Computed values

Formula & Symmetry & Case & Method & Remark & Result \\
\hline
monoclinic HfO2 & - & N_O-F_O complex, charge -1, spin 1/2, on the O site with 4 Hf at a mean 2.20 Å and the O site with 3 Hf at a mean 2.08 Å, about C1 symmetry, nucleus: F with 3 Hf at 2.17 to 2.29 Å, part of the defect, 2.17 Å from the atom with the most spin & DD-PBE0 on HSE06 geometries & - & Fermi contact hyperfine constant for ¹⁹F 16.0 MHz; anisotropic ¹⁹F hyperfine constant b (A∥ = a + 2b) 6.28 MHz; net spin within the atom's Voronoi cell 0.010 electrons \\
W adatom on suspended single-layer 1H-MoS2 with a single Re_Mo substitution & - & - & HSE06+rVV10 on r2SCAN+rVV10 geometries & not checked against measurements; a trap on the path costs more to leave & ΔE‡ for passage through the sheet, relative to the landing site 2.41 eV \\
the first transition state in the aqueous cleavage of the Ga-O bond of Ga(OH)2(H2O)-OSi(OH)3 (a cluster model of a silicate of Ga) by F⁻ & - & 3 further explicit waters, etchant at 1 mol/L, a path on which the metal first binds the new group; at this point: Ga-F forms & B3LYP-D4/C-PCM & - & interatomic distance r(Ga-O) for the bond to the departing group 1.840 angstrom; imaginary frequency (absolute value) 88 cm-1; d(Ga–F) of the forming bond 2.744 angstrom; angle between the forming bond and the leaving-group bond 86 deg \\
zincblende Si0.5Ge0.5 & - & V_Si, an ordered alloy, charge +1, spin 1/2, about C3v symmetry, nucleus: Ge with 4 Si at 2.40 to 2.41 Å, 4.0 Å from the atom with the most spin, mean of 3 alike & hybrid DFT (HSE06) & sensitive to the k-mesh; the isotropic part lacks core polarization & isotropic ⁷³Ge hyperfine constant -9.43 MHz; ⁷³Ge axial hyperfine parameter b (defined by A∥ = a + 2b) -2.22 MHz \\
the reaction Al(CH3CH(CH2)CH3)2F* → Al(CH3CH(CH2)CH3)2* + F* on Al-terminated Al3Ta(110) & - & - & harmonic transition-state theory on RPBE//rev-vdW-DF2 & - & log10 of the forward rate constant in s⁻¹ at 200 °C 7.2; log10 of the forward rate constant in s⁻¹ at 300 °C 8.3; log10 of the forward rate constant in s⁻¹ at 400 °C 9.1; common logarithm of the rate constant of the back reaction in s⁻¹ per site, at 300 °C and unit coverages 12.8; reactive sticking coefficient at 300 °C (log10) -7.0 \\
amorphous SiO2 surface with an OH density of 4.1 nm⁻² & - & reaction O-H* + SiMe2(tBu)(NMe2) → O-SiMe2(tBu)* + HNMe2 (SiMe2(tBu)(NMe2) = (tert-butyl)(dimethylamino)dimethylsilane), 1.45 nm² periodic slab, gas held at 10 Pa & transition-state theory on ωB97M-V//r2SCAN+rVV10 & not checked against measurements; one patch of a glass that a learned potential made; the slab has a lower form & decadic logarithm of the rate constant for release of the gaseous product from the surface in s⁻¹ at 250 °C 13.0 \\
two-atom system of uncharged Zn and Sr in free space & - & CM-frame energies, classical scattering off the repulsive wall of the lowest electronic state found & scalar-relativistic LDA & not checked against measurements & momentum-transfer cross section at 100 eV 4.05 Å²; momentum-transfer cross section at 300 eV 2.47 Å²; momentum-transfer cross section at 1000 eV 1.38 Å²; momentum-transfer cross section at 3000 eV 0.728 Å² \\
ZnEt2 adsorbed on GaN(0001), with NH2 on three in four of the top Ga atoms and NH3 on the rest & - & molecularly adsorbed at 0.95 per nm² & r2SCAN+rVV10 & the slab has an unscreened polarization field & nearest nonbonded approach of adsorbate Zn to surface N 2.93 angstrom; largest Δr(Zn–C) upon adsorption 0.011 angstrom \\
the reaction CH3C(CH)N* + O* → CH2C(CH)N* + OH* on Mo(111) & - & - & harmonic transition-state theory on rev-vdW-DF2 & this method missed its lab check on barriers & base-10 logarithm of the per-site forward rate constant in s⁻¹ at 200 °C and unit coverages 1.3; base-10 logarithm of the per-site forward rate constant in s⁻¹ at 300 °C and unit coverages 3.2; base-10 logarithm of the per-site forward rate constant in s⁻¹ at 400 °C and unit coverages 4.6; common logarithm of the rate constant of the back reaction in s⁻¹ per site, at 300 °C and unit coverages 9.3 \\
Al(CH3CH(CH2)CH3)2(Cp)* → Al(CH3CH(CH2)CH3)2* + (Cp)* on the Al/Ir-terminated IrAl(110) surface & - & - & rev-vdW-DF2 & - & d(Al–C) at the transition state for the bond being cleaved 3.07 angstrom; magnitude of the imaginary frequency at the transition state in the rigid-slab approximation 93 cm-1; net adsorbate charge at the transition state from Bader analysis 0.08 e; change in forward activation energy on including zero-point energy -0.10 eV \\
ZnInGaO4 & R3m & vanadium (V, which isn't a vacancy) on Ga's site & r2SCAN with HSE06 band edges & this method missed its lab check & most positive thermodynamically stable charge state 2 e; lowest value of q among the stable charge states 0.00 e \\
surface reaction Al(CH3)2* + NiCl2* ⟶ Al(CH3)2Cl* + NiCl* on the Al/Ni-terminated NiAl(110) slab & - & - & r2SCAN+rVV10//rev-vdW-DF2 & this method puts whole depositions too far uphill & reaction energy at infinite separation of the adsorbed species 0.06 eV \\
polar orthorhombic (Pca21) HfO2 with Al on 3.12% of the cation sites and F on 1.56% of the anion sites & - & stress-free, one quasi-random Hf31AlO63F cell, single domain, axis 1 the long one and 3 along the polarization as counted from fluorite & DFT-LDA & not checked against measurements & stiffness matrix element C44 93 GPa; stiffness matrix element C55 95 GPa; stiffness matrix element C66 136 GPa \\
PH3 adsorbed on the clean In0.5Ga0.5As(110) surface & - & molecularly adsorbed at 0.69 per nm² & ωB97M-V//r2SCAN+rVV10 & the same calculation in r2SCAN+rVV10 missed its lab check; the alloy is an ordered stand-in & adsorption energy (negative if bound) -0.75 eV \\
cubic CoSi2 & Fm-3m & substrate-free layer, 0.71 nm thick, parallel to the (100) plane, 5 atomic layers, Si-terminated on both sides, ordered F adlayer of 7.1 atoms/nm² on the top surface, T = 300 K, transport along [001] & PBEsol on rescaled r2SCAN geometries & not checked against measurements & width-normalised ballistic conductance for a chemical potential shift of -0.2 eV 7.73 G₀/nm; width-normalised ballistic conductance for a chemical potential shift of -0.1 eV 7.00 G₀/nm; width-normalised ballistic conductance for a chemical potential shift of +0.1 eV 7.02 G₀/nm; width-normalised ballistic conductance for a chemical potential shift of +0.2 eV 6.93 G₀/nm \\
SnO2 (P42/mnm) with Cl on 3.12% of the O sites (1.7×10²¹ cm⁻³) & - & periodic array of neutral dopants, at the undoped r2SCAN lattice, site symmetry mm2, no spin-orbit coupling & HSE06 on r2SCAN geometries & not checked against measurements; another form is close in energy, and other methods may prefer it & number of conduction-band electrons per donor 1 \\
MgO & Fm-3m & F on O's site next to a vacancy of O, charge +1, atom: F with 6 Mg at 2.16 to 2.25 Å, part of the defect & HSE06 ΔSCF on r2SCAN geometries & such values missed their lab check, which had only other elements & F 1s XPS chemical shift vs. F on the O site (q = +1) -0.25 eV \\
the aqueous conversion of [Ce(SO4)2(OH)(H2O)3]⁻ (distorted dodecahedral, singlet, ligand bound by 4 sulfuryl O) to [Ce(SO4)2(OH)(H2O)4]⁻ (capped square antiprismatic, singlet, ligand bound by 4 sulfuryl O) & - & balanced by liquid water; ligand, in any protonation state: sulfate & LC-ωPBE-D3(BJ)/SMD//B3LYP-D4 with no outer waters & not checked against measurements & ΔG⦵ at 25 °C 20.7 kJ/mol \\
bare tetragonal SrTiO3(001), SrO-ended & - & etch step CH2F2(g) → CH2F (on 1 O and 1 Sr) + F (on 2 Sr) (CH2F2 breaking its C-F bond), 1.21 nm² cell & ωB97M-V//r2SCAN+rVV10 & not checked against measurements & binding energy of the reactant on the surface before reaction (negative if bound) -0.54 eV; ΔE_rxn (separated reactants → product) -2.33 eV \\
[VOF2(OH)(H2O)2]⁰(aq) & - & octahedral, S = 0 & B3LYP-D4/C-PCM with 12 explicit outer waters & a species may have a lower form & av. V–F bond distance 1.849 angstrom; mean distance from vanadium to its oxo oxygen atoms 1.575 angstrom; average V–O(hydroxide) bond length 1.755 angstrom; mean V–O(H2O) bond length 2.248 angstrom; number of solute–outer water hydrogen bonds with the solute as donor 5; no. of H-bonds accepted from outer H₂O 5 \\
a-Si3N4 slab terminated by NH2 (4.3 nm⁻²) and NH (4.3 nm⁻²) & - & tricarbonyl(cycloheptatriene)molybdenum adsorbed on a full inhibitor layer of acetic acid (bound by AcOH + NH2* → C2H3O2* + NH3; 4.3 per nm²), 1.16 nm² periodic slab, gas held at 10 Pa & transition-state theory on optB88-vdW//r2SCAN+rVV10 & not checked against measurements; one patch of a glass that a learned potential made; the slab has a lower form; with estimated vibrations & log10 of the equilibrium fractional coverage by the intact molecule at 250 °C, ignoring reactions -4.6 \\
gas-phase dissociative ionization e⁻ + InMe(AsH3) → In(AsH3)⁺ + CH3 + 2 e⁻ & - & - & CCSD(T)//ωB97X-D3(BJ) & not checked against measurements & 0 K thermochemical threshold energy 7.52 eV \\
gas-phase dissociation GeMeBr3⁺ → GeBr3⁺ + CH3 & - & - & ωB97M-V//ωB97X-D3(BJ) & not checked against measurements & D(0 K) 1.39 eV \\
the (1 1 -2 12)[1-100] symmetric tilt grain boundary in hcp Ru & - & - & DFT (r2SCAN) & not checked against measurements & work of separation of the interface 4.33 J/m² \\